First-principles data

According to harmonic transition-state theory on r²SCAN+rVV10//rev-vdW-DF2, the reaction SiH2Cl2* → SiHCl2* + H* on Si-terminated Mo3Si(110) precovered with 14.8 F per nm² (1.35 nm² cell) (remark: the same calculation in rev-vdW-DF2 missed its lab check on clean surfaces' barriers; the surface itself rearranges; the layer rearranges into a higher form than its reference, and a lower one may exist; the layer rearranges into a lower form than its reference; the layer has a lower arrangement that the search missed; counts from the reactant's rearranged layer; may include a further rebuilding of the surface) has a log10 of the site-normalized backward rate constant in s⁻¹ at unit coverages, 300 °C of -2.2. According to DFT (LDA), Pca2₁ ZrO2 with Sc on 6.25% and V on 6.25% of the cation sites (stress-free, single Zr28Sc2V2O64 special quasirandom structure, collective polarization reversal through the nonpolar tetragonal intermediate) (remark: the same calculation in r2SCAN+rVV10 missed its lab check; real films switch at far lower fields) has an intrinsic switching field from the maximum slope of the energy path, forward of 9.4 MV/cm and a backward intrinsic coercive field (maximum-slope estimate from the switching path) of 9.4 MV/cm. According to rev-vdW-DF2, H transfer to the surface (SiH3N(CH3)2* → SiH2N(CH3)2* + H*) on the Si-terminated (112) slab of tetragonal MoSi2 with a preadsorbed Br layer of 6.5 atoms nm⁻² (1.24 nm² surface supercell) (remark: the layer has a lower arrangement that the search missed; the surface itself rearranges) has a Si-H separation at the saddle point for the dissociating bond of 2.12 angstrom, a ν_imag of the transition state (magnitude, slab frozen) of 257 1/cm, a transition-state net Bader charge of the adsorbate of -0.20 e and a ZPE correction to the forward barrier of -0.09 eV. At the r²SCAN+rVV10 level, one He atom in LaAlO3 in non-crystalline form (at one cell's lowest site, centred 2.56 Å from the nearest atom of the undisturbed glass, closest contacts He to O 2.62 Å and He to O 2.62 Å, at rest) (remark: a learned potential made the glass) shows a highest harmonic frequency from the guest-only partial Hessian of 370 1/cm, an ω_harm of the guest (2nd highest mode, fixed host) of 320 1/cm and a harmonic vibrational frequency of the guest's 3rd highest mode with the glass atoms frozen of 150 1/cm. According to ωB97M-V/SMD//B3LYP-D4 with no outer waters and a literature proton hydration energy, the aqueous equilibrium [Au(C2H4NO2)(H2O)] ⇌ [Au(C2H4NO2)(OH)]⁻ + H⁺ (ligand, in any protonation state: glycinate) (remark: this method missed its lab check; the method's mean absolute error on like measurements is 4.1 log units) has a negative base-10 logarithm of the acid dissociation constant at 25 °C of 4.6 and a ΔG°_rxn(25 °C) of 26.1 kJ/mol. According to B3LYP-D4/C-PCM, the transition state in the aqueous cleavage of the Si-F bond of Si(SiH3)3-F (a cluster model of silicon after a halogen's etch) by water (no further explicit waters, etchant at 1 mol/L, direct path with no adduct; at this point: Si-O forms, Si-F breaks and H transfer) has a Si(central)–F(leaving) bond length of 2.190 angstrom, a magnitude of the imaginary vibrational frequency of 266 1/cm, a silicon–oxygen separation along the forming bond of 1.839 angstrom and an attack angle relative to the bond to the leaving group of 69 degrees. According to harmonic transition-state theory on RPBE//rev-vdW-DF2, CH3NCH2* → CH3NCH* + H* on the Al-terminated Ni2Al3(10-11) surface has a log10 of the rate constant of the forward reaction in s⁻¹ at 200 °C of 8.1, a log10 of the rate constant of the forward reaction in s⁻¹ at 300 °C of 9.1, a log10 of the rate constant of the forward reaction in s⁻¹ at 400 °C of 9.8, a log10 of the site-normalized backward rate constant in s⁻¹ at unit coverages, 300 °C of 8.5 and a base-10 logarithm of the reactive sticking coefficient at 300 °C of 0.0. According to LC-ωPBE-D3(BJ)/SMD//B3LYP-D4, the aqueous oxidation of the Si-Si bond of Si(OH)-Si at a corner of a ten-atom cage cut from silicon and capped with H, as on a (111) face (a cluster model of silicon) by H2O2 with F⁻ (stepwise oxidation by 1 molar preassociated etchant with 3 added explicit waters) (remark: this method missed its lab check) has a G(reactant complex) − G(separated reactants) at 25 °C of 8.6 kJ/mol, a Gibbs free energy of the intermediate (adduct) relative to the separated reactants at 25 °C of 70.6 kJ/mol, a second transition-state free energy at 25 °C for silicon–oxygen bond formation with hydrogen transfer and cleavage of the Si–Si and O–O bonds, referenced to infinitely separated reactants of 97.7 kJ/mol and a ΔG(separated reactants → product complex) at 25 °C of -478.0 kJ/mol. At the harmonic transition-state theory on optB88-vdW//rev-vdW-DF2 level, the reaction SiH2I2* → SiHI2* + H* on Ni-terminated δ-Ni2Si(100) (axes b < a < c) precovered with 5.7 Cl per nm² (1.05 nm² cell) (remark: the same calculation in rev-vdW-DF2 missed its lab check on clean surfaces' barriers) shows a log10 of the site-normalized backward rate constant in s⁻¹ at unit coverages, 300 °C of 6.2 and a log10 of the reactive sticking probability at 300 °C, assuming no blocking by the layer of 0.0. According to DFT-PBEsol, a lone Rh ad-atom on Zr(0001) (remark: the same calculation in r2SCAN+rVV10 missed its lab check on metal adatoms; one such structure, met by chance) has an adsorption energy relative to the gas-phase atom after incorporation into or restructuring of the surface of -7.761 eV. At the DFT-HSE06 level, sodium interstitial close to the amorphous Al2O3/amorphous InGaZnO4 interface (1.6 Å into the amorphous InGaZnO4 from interface 1, bonded to 4 O at charge +1) (remark: one site in one model; shallow levels aren't counted) shows a q for E_VBM ≤ E_F ≤ E_CBM in a-InGaZnO4 of 1 e. At the DFT-r2SCAN level, an O atom (neighbours Ga at 1.81 Å (which has 4 O), Ga at 1.85 Å (4 O), Ga at 2.17 Å (4 O); 2.59 Å from the defect) at an O vacancy with one H 2.6 Å away (charge -1; as H on metal; the missing O was bonded to 3 Ga; the metals nearest to the vacant site are Ga at 1.4 Å, Ga at 1.6 Å, Ga at 2.2 Å, Ga at 3.4 Å and Zn at 3.4 Å) in amorphous oxide of Ga and Zn in the atomic ratio 2:1 (remark: not checked against measurements; a learned potential made the glass; metals trap two of the electrons; without the cell's charged background, about 0.2 eV higher per unit of positive charge; with the core hole its sign may differ) shows an initial-state O 1s core-level binding energy shift relative to the O average in the defect-free film of -0.17 eV and an initial-state O 1s core-level binding energy shift relative to the same atom in the defect-free structure of -1.10 eV.